Simulation summary

molybdenum monophosphide (MoP) in P-6m2, no. 187, N in an interstitial position (N_i), ground-state site, N next to 1 P and 3 Mo, P displaced from lattice positions, reference N2(g) | r2SCAN meta-GGA (remark: not checked against measurements) | solution energy E_sol excluding zero-point energy: 2.49 eV | dissolution energy including zero-point vibrational energy: 2.54 eV
Os-Al compound OsAl in Pm-3m, no. 221, bromine trapped by the osmium vacancy, Br coordination: 8 Al + 6 Os, incl. E_f of the Os vacancy, μ_Br from Br2(g), μ_Os from elemental Os | r2SCAN meta-GGA (remark: not checked against measurements) | solution energy E_sol excluding zero-point energy: 3.73 eV | dissolution energy including zero-point vibrational energy: 3.74 eV
dinickel silicide (Ni2Si) in Pnma, no. 62, substitutional Ru impurity at the Ni site (RuNi), energetically preferred site among the inequivalent ones | RPBE on r2SCAN geometries (remark: not checked against measurements) | Ru impurity formation energy, referenced to bulk Ru and bulk Ni: 0.05 eV
tungsten silicide (WSi2) in I4/mmm, no. 139, helium trapped by the silicon vacancy, He in a Si vacancy surrounded by 9 Si and 5 W, vacancy creation included, He supplied as gas, removed Si to pure Si | PBEsol on rescaled r2SCAN geometries (remark: not checked against measurements; vacancy energies converge slowly with the cell's size in this crystal) | solution energy E_sol excluding zero-point energy: 4.08 eV | solution energy including r2SCAN zero-point energy: 4.18 eV
interstitial Rh in amorphous La2O3, charge q = +3, E_F − E_VBM = E_g/2, mean of the per-cell minimum-energy sites | PBEsol on r2SCAN geometries (remark: not checked against measurements; a learned potential made the glass; the glass settled further in some cells) | solution energy referenced to bulk Rh: 2.86 eV | solution energy referenced to the isolated Rh atom: -3.81 eV
interstitial Rh in amorphous Na2Si2O5, charge q = +2, E_F − E_VBM = E_g/2, mean of the per-cell minimum-energy sites | HSE06 on r2SCAN geometries (remark: not checked against measurements; a learned potential made the glass) | solution energy referenced to the isolated Rh atom: -2.70 eV
V in Im-3m, interstitial B, most stable site, B next to 6 V, B taken from α-rhombohedral B | PBEsol on rescaled r2SCAN geometries (remark: the same calculation in r2SCAN missed its lab check on heats of solution; run without spin, though r2SCAN would give the crystal moments) | solution energy E_sol excluding zero-point energy: 0.20 eV
an extra Tl atom in porous organosilicate glass (SiCOH) with two methyl groups to three Si, charge +2, Fermi level at mid-gap, mean over cells' lowest sites | PBEsol on r2SCAN geometries (remark: not checked against measurements; the glass is a bond-switching model) | solution energy referenced to bulk Tl: 4.80 eV | solution energy referenced to the isolated Tl atom: 2.41 eV
an extra La atom in amorphous Al3O3N, charge +3, Fermi level at mid-gap, mean over cells' lowest sites | r2SCAN+rVV10 on r2SCAN geometries (remark: not checked against measurements; a learned potential made the glass) | solution energy referenced to bulk La: -2.28 eV | solution energy referenced to the isolated La atom: -6.50 eV
added yttrium atom in amorphous SiO2 with OH/Si = 1/6, charge q = +3, E_F − E_VBM = E_g/2, mean of the per-cell minimum-energy sites | r2SCAN meta-GGA (remark: not checked against measurements; the glass is a bond-switching model) | solution energy referenced to bulk Y: -0.57 eV | solution energy referenced to the isolated Y atom: -4.68 eV
TiN in Fm-3m, Re on Ti's site | r2SCAN meta-GGA (remark: not checked against measurements) | Re impurity formation energy, referenced to bulk Re and bulk Ti: 4.83 eV
amorphous TiSi2O6 network, one CO molecule, guest in the most stable position of one cell, its centre 3.06 Å from the nearest atom of the empty glass, nearest guest–host pair C–O at 2.88 Å | r2SCAN+rVV10 (remark: not checked against measurements; a learned potential made the glass) | incorporation energy E_inc (free-gas reference, negative means bound): -0.33 eV | E_sol(with ZPE) − E_sol(without ZPE): 0.03 eV
osmium (Os) in P63/mmc, no. 194, C–vacancy complex, C coordinated by 5 Os, vacancy formation energy included, C referenced to diamond | r2SCAN meta-GGA (remark: not checked against measurements) | solution energy E_sol excluding zero-point energy: 4.67 eV
elemental tantalum (Ta) in Im-3m, no. 229, substitutional Ga dopant (GaTa) | RPBE on r2SCAN geometries (remark: not checked against measurements) | solution energy of Ga relative to bulk Ga: -0.19 eV
titanium (Ti) in P63/mmc, no. 194, Zn in an interstitial position (Zn_i) | RPBE on r2SCAN geometries (remark: not checked against measurements; it pushes an atom of Ti off its site) | solution energy of Zn relative to bulk Zn: 2.11 eV
tantalum(III) nitride (TaN) in P-62m, no. 189, substitutional Be impurity at the Ta site (BeTa), energetically preferred site among the inequivalent ones | PBEsol on r2SCAN geometries (remark: not checked against measurements; may not be converged with the cell's size) | Be impurity formation energy, referenced to bulk Be and bulk Ta: 2.17 eV
an extra Ru atom in amorphous CaMgSi2O6, charge -1, Fermi level at mid-gap, mean over cells' lowest sites | HSE06 on r2SCAN geometries (remark: not checked against measurements; a learned potential made the glass) | solution energy referenced to the isolated Ru atom: -0.53 eV
interstitial Mn in amorphous HfSiO4, charge q = +3, E_F − E_VBM = E_g/2, mean of the per-cell minimum-energy sites | r2SCAN meta-GGA (remark: not checked against measurements; a learned potential made the glass) | solution energy referenced to bulk Mn: 0.73 eV | solution energy referenced to the isolated Mn atom: -2.49 eV
an extra Fe atom in organosilicate glass (SiCOH) with two methyl groups to three Si, charge +2, Fermi level at mid-gap, mean over cells' lowest sites | HSE06 on r2SCAN geometries (remark: not checked against measurements; the glass is a bond-switching model) | solution energy referenced to the isolated Fe atom: -0.62 eV
NbAl3 in I4/mmm, interstitial S, most stable site, S next to 3 Al and 2 Nb, S taken from H2S with release of H2 | RPBE on rescaled r2SCAN geometries (remark: not checked against measurements) | solution energy E_sol excluding zero-point energy: 3.94 eV | solution energy including r2SCAN zero-point energy: 3.89 eV
a-SiOₓ (x = 1.75, Si40O70 model), one N2 molecule, guest in the most stable position of one cell, its centre 3.39 Å from the nearest atom of the empty glass, nearest guest–host pair N–O at 3.22 Å | r2SCAN on r2SCAN+rVV10 geometries (remark: not checked against measurements; the glass is a bond-switching model) | incorporation energy E_inc (free-gas reference, negative means bound): -0.10 eV
interstitial Ga in amorphous TaC, initially placed in the largest voids and relaxed, averaged over sites | r2SCAN meta-GGA (remark: not checked against measurements; a learned potential made the glass; the glass settled further at some sites; an estimate, as the glass settled further at some sites) | solution energy referenced to bulk Ga: 0.51 eV
vanadium(III) nitride (VN) in P-6m2, no. 187, Ge in an interstitial position (Ge_i) | PBEsol on r2SCAN geometries (remark: not checked against measurements; it pushes an atom of N off its site) | solution energy of Ge relative to bulk Ge: 11.73 eV
trinickel silicide (Ni3Si) in Pm-3m, no. 221, bromine trapped by the silicon vacancy, Si vacancy creation plus Br insertion beside 12 Ni, chemical potentials set by Br2 gas and pure silicon | RPBE on rescaled r2SCAN geometries (remark: not checked against measurements) | solution energy E_sol excluding zero-point energy: 4.76 eV | solution energy including r2SCAN zero-point energy: 4.78 eV
a-SiOₓ (x = 1.5, Si44O66 model), one N2 molecule, guest in the most stable position of one cell, its centre 3 Å from the nearest atom of the empty glass, nearest guest–host pair N–O at 2.96 Å | r2SCAN+rVV10 (remark: not checked against measurements; the glass is a bond-switching model; a lower site may be missing) | incorporation energy E_inc (free-gas reference, negative means bound): -0.31 eV | E_sol(with ZPE) − E_sol(without ZPE): 0.03 eV
Ru2Al3 in I4/mmm, Br trapped at a vacancy of Al, the lowest of the inequivalent Al sites, Br next to 5 Ru and 5 Al, including the vacancy's formation, Br taken from HBr with release of H2, removed Al referred to the pure element | r2SCAN meta-GGA (remark: not checked against measurements) | solution energy E_sol excluding zero-point energy: 4.06 eV | dissolution energy including zero-point vibrational energy: 4.07 eV
rhodium monosilicide (RhSi) in Pnma, no. 62, substitutional Ge impurity at the Si site (GeSi) | optB86b-vdW on r2SCAN geometries (remark: not checked against measurements) | Ge impurity formation energy, referenced to bulk Ge and bulk Si: 0.57 eV
zirconium disilicide (ZrSi2) in Cmcm, no. 63, substitutional In impurity at the Si site (InSi), energetically preferred site among the inequivalent ones | PBEsol on r2SCAN geometries (remark: not checked against measurements) | In impurity formation energy, referenced to bulk In and bulk Si: 0.78 eV
amorphous LaAlO3 network, one Kr atom, guest in the most stable position of one cell, its centre 2.32 Å from the nearest atom of the empty glass, nearest guest–host pair Kr–O at 2.80 Å | PBE0-D3(BJ) on r2SCAN+rVV10 geometries (remark: not checked against measurements; a learned potential made the glass; the energy may include a settling of the glass) | incorporation energy E_inc (free-gas reference, negative means bound): 0.78 eV
titanium monosilicide (TiSi) in Pnma, no. 62, substitutional Mn impurity at the Si site (MnSi), rich limits from the elemental reference phases or the onset of spontaneous vacancy formation, neglecting secondary compound phases | PBEsol on r2SCAN geometries (remark: not checked against measurements) | solution energy of Mn under Ti-rich conditions, relative to bulk Mn: 0.41 eV | solution energy of Mn under Si-rich conditions, relative to bulk Mn: 2.12 eV
Ir-Al compound IrAl in Pm-3m, no. 221, substitutional Rh impurity at the Ir site (RhIr) | r2SCAN meta-GGA (remark: not checked against measurements; the ideal crystal is unstable in this method) | Rh impurity formation energy, referenced to bulk Rh and bulk Ir: -0.28 eV
titanium diboride (TiB2) in P6/mmm, no. 191, substitutional Fe impurity at the B site (FeB), rich limits from the elemental reference phases or the onset of spontaneous vacancy formation, neglecting secondary compound phases | optB86b-vdW on r2SCAN geometries (remark: not checked against measurements; may not be converged with the cell's size) | solution energy of Fe under Ti-rich conditions, relative to bulk Fe: 3.12 eV | solution energy of Fe under B-rich conditions, relative to bulk Fe: 4.77 eV